an O vacancy with added 2 F near the interface of SiO2 on Si0.75Ge0.25(001) strained to Si, 1.8 Å into the amorphous SiO2 from interface 1; r²SCAN (remark: one site in one model; shallow levels aren't counted; its depth differs with its charge); charge state stable throughout the band gap of Si₀.₇₅Ge₀.₂₅: 0.00 e